Computed values

## tetragonal SnZnO2 [#141]
DFT (PBEsol) results
remark: without LO-TO splitting
highest-frequency Γ mode without LO–TO splitting: 415 cm-1

## tetragonal MnNbPt2 [#123]
PET-OMat-S (machine-learned potential) results
remark: without LO-TO splitting
highest-frequency Γ mode without LO–TO splitting: 197 cm-1

## rhombohedral Ba2AgN [#160]
PET-MAD-S 1.6+D3(BJ) (machine-learned potential) results
remark: without LO-TO splitting
highest-frequency Γ mode without LO–TO splitting: 338 cm-1

## tetragonal BaAu2Ga2 [#139], under uniaxial strain of +2.25% in the [001] direction, other dimensions fixed
DFT (r2SCAN) results
remark: without LO-TO splitting
highest-frequency Γ mode without LO–TO splitting: 159 cm-1

## trigonal Ti2S2SeTe [#156]
r2SCAN+rVV10 results
remark: without LO-TO splitting
highest-frequency Γ mode without LO–TO splitting: 370 cm-1

## tetragonal AgGa2BiSe2 [#119]
PET-MAD-S 1.6 (machine-learned potential) results
remark: without LO-TO splitting
highest-frequency Γ mode without LO–TO splitting: 227 cm-1

## orthorhombic IrPdO4 [#65]
DFT (PBEsol) results
remark: without LO-TO splitting
highest-frequency Γ mode without LO–TO splitting: 720 cm-1

## tetragonal Ti2Pt2NiCuAl2 [#115]
hybrid DFT (HSE06) results
remark: without LO-TO splitting
highest-frequency Γ mode without LO–TO splitting: 345 cm-1

## trigonal CdTiWO6 [#149]
B3LYP results
remark: without LO-TO splitting
highest-frequency Γ mode without LO–TO splitting: 802 cm-1

## orthorhombic In2BAl2Sb5 [#44]
PET-OMat-S (machine-learned potential) results
remark: without LO-TO splitting
highest-frequency Γ mode without LO–TO splitting: 514 cm-1

## tetragonal Fr2PbCl4 [#139]
PET-MAD-S 1.6 (machine-learned potential) results
remark: without LO-TO splitting
highest-frequency Γ mode without LO–TO splitting: 190 cm-1

## AgAl7 [Pmmm]
EAM (force field) results
remark: without LO-TO splitting
highest-frequency Γ mode without LO–TO splitting: 284 cm-1

## monoclinic Nb5Hf [#12]
DFT (PBEsol) results
remark: without LO-TO splitting
highest-frequency Γ mode without LO–TO splitting: 198 cm-1

## trigonal CaMn2As2 [#164], under biaxial strain of +2% in the (0001) plane
hybrid DFT (HSE06) results
remark: not the ground state; without LO-TO splitting
highest-frequency Γ mode without LO–TO splitting: 213 cm-1

## Cd4SSe2Te [R3m]
rev-vdW-DF2 results
remark: without LO-TO splitting
highest-frequency Γ mode without LO–TO splitting: 259 cm-1

## orthorhombic HfCoZn [#63], uniaxially strained by -0.75% along [100]
hybrid DFT (HSE06) results
remark: without LO-TO splitting
highest-frequency Γ mode without LO–TO splitting: 263 cm-1